WMo4S10 in Cm, +2% biaxial strain in the (100) plane
functional: PBE+D3(BJ)
remark: doubtful
conduction-band effective mass: 0.68 m_e

trigonal ordered SnS0.6Se1.4 in P3m1
functional: DFT-LDA
conduction-band effective mass: 0.35 m_e

orthorhombic AlB3N4 in Imm2, P = 1.5 GPa
functional: DFT-LDA
remark: doubtful: the k-points may have missed a band edge, or a crossing of bands
conduction-band effective mass: 1.35 m_e

antiperovskite Ca3NBi
functional: GLLB-SC
conduction-band effective mass: 0.23 m_e

Al4AsP3 in P-43m
functional: DFT (PBE)
conduction-band effective mass: 0.30 m_e

monoclinic Te2P2O9 in Cc, uniaxial [100] strain of +1.5%, laterally clamped
functional: DFT (PBEsol)
remark: doubtful
conduction-band effective mass: 2.62 m_e

CsLaNb2O7 in P4/mmm, -1% uniaxial strain along [100]
functional: RPBE
conduction-band effective mass: 0.51 m_e

rhombohedral SnCd2GeO6 in R3
functional: DFT-LDA
conduction-band effective mass: 0.19 m_e

rutile MnF2 in P4_2/mnm
functional: DFT (PBE)
conduction-band effective mass: 0.53 m_e

tetragonal ordered Zr0.5Ti0.5O2 in I4_1/amd
functional: DFT-LDA
conduction-band effective mass: 1.22 m_e

rhombohedral SnZrGeSi3N8 in R3m, uniaxial [0001] strain of +2.4%, laterally clamped
functional: GLLB-SC
conduction-band effective mass: 0.20 m_e

trigonal ZnMgSSe in P3m1, (0001) biaxial strain, ε∥ = +2.4%, ε⊥ = 0
functional: DFT (PBE)
conduction-band effective mass: 0.15 m_e

Cd3ZnS2Se2 in Pm, -0.75% uniaxial strain along [010]
functional: DFT (PBE)
conduction-band effective mass: 0.09 m_e

orthorhombic Ge3HfO8 in Immm, uniaxial [010] strain of +1.5%, laterally clamped
functional: DFT (PBE)
conduction-band effective mass: 0.23 m_e

trigonal Ge2Si in P3m1, uniaxial [11-20] strain of +1.5%
functional: DFT (PBE)
remark: doubtful
conduction-band effective mass: 0.29 m_e

tetragonal ordered Sn0.1Si0.4Ge0.5 in I-4, uniaxial [001] strain of +1.6%
functional: DFT (r2SCAN)
conduction-band effective mass: 0.26 m_e

monoclinic MoWS2Se2 in Pm, (001) in-plane biaxial strain of -3%
functional: GFN1-xTB (tight binding)
remark: doubtful: it relaxed to a cell whose proportions differ from the given one's by over 8%
conduction-band effective mass: 0.63 m_e

Y2Sc2GaN5 in R3m, -3% biaxial strain in the (0001) plane, other dimensions held
functional: MS2
conduction-band effective mass: 0.27 m_e

orthorhombic Al2B2N3As in Pmm2
functional: mBJ
conduction-band effective mass: 0.62 m_e

monoclinic ordered Al0.5Ga1.5O3 in Cm
functional: TPSS
conduction-band effective mass: 0.27 m_e

rhombohedral AlScO3 in R32, with the lattice vectors of GaAlO3
functional: AM05
remark: doubtful
conduction-band effective mass: 5.96 m_e

cubic BiCs3 in Fm-3m
functional: mBJ
conduction-band effective mass: 0.20 m_e

rhombohedral GeBiSbTe4 in R3m, (0001) in-plane biaxial strain of -1%
functional: rev-vdW-DF2
remark: doubtful: the gap is so narrow that the bands may be inverted
conduction-band effective mass: 0.12 m_e

rhombohedral Y2InScO6 in R3, (10-10) in-plane biaxial strain of -2%
functional: DFT (PBEsol)
conduction-band effective mass: 0.48 m_e

tetragonal SnTiSr2O6 in P4/mmm, P = 8 GPa
functional: vdW-DF-C09
conduction-band effective mass: 0.62 m_e

defect chalcopyrite Ga2CdTe4 in I-4, (100) in-plane biaxial strain of +1%
functional: PW91
conduction-band effective mass: 0.11 m_e

monoclinic Bi2As4SeTe8 in Cm, with the lattice vectors of Bi2Sb4SeTe8
functional: r2SCAN+rVV10
remark: doubtful
conduction-band effective mass: 0.14 m_e

hexagonal AlGaIn2O6 in P-6m2
functional: PBE+D3(BJ)-ATM
conduction-band effective mass: 0.23 m_e

tetragonal ZrOS in P4/nmm, uniaxial [110] strain of +1%
functional: PW91
conduction-band effective mass: 0.42 m_e

SnSSe, two-dimensional crystal
functional: DFT (PBEsol)
conduction-band effective mass: 0.34 m_e

GeF2 in P212121
functional: DFT (PBE)
conduction-band effective mass: 1.18 m_e

hexagonal SnO2 in P6_222
functional: DFT (PBEsol)
conduction-band effective mass: 0.36 m_e
measured: SnO2 (P42/mnm): electron mass = 0.3 m_e (density-of-states)